[RPBE ΔSCF on r2SCAN+rVV10 geometries] NH-terminated TiN(111) (1 ML of NH on the sites of the next N layer), surface N atom (bonded to 3 Ti, and to Zn of the adsorbate; level with the adsorbate-free surface's top heavy atom) beside the adsorbed product of the step N-H* + ZnEt2 → N-ZnEt* + C2H6, 1.08 nm⁻² coverage (remark: its lab check passed, but had no case like this; an idealized termination; the product may have lower forms): N 1s core-level binding energy relative to EF (calibrated against one experimental peak) = 396.05 eV, N 1s BE shift from the substrate signal = -1.17 eV
[r2SCAN ΔSCF on r2SCAN+rVV10 geometries] TMS-functionalized α-cristobalite SiO2(101) with 2.4 O-TMS and 2.4 OH per nm², N atom (in a molecule with no bond to the surface; bonded to N and C) of intact adsorbed benzotriazole, 0.61 nm⁻² coverage (remark: its lab check passed, but had no case like this; one of several forms of this termination): binding energy Eb of the nitrogen 1s level with respect to the vacuum level of the surface without adsorbates (calibrated to one measured line) = 404.54 eV